Calculated properties

Calculations on HgS (P4₂/mnm) with r²SCAN-L (remark: doubtful: it includes the strain energy of another functional's geometry) yield a heat of formation of -0.13 eV/atom. Experiment gives HgS (phase not stated) a formation enthalpy of -58.16 kJ/mol (298 K).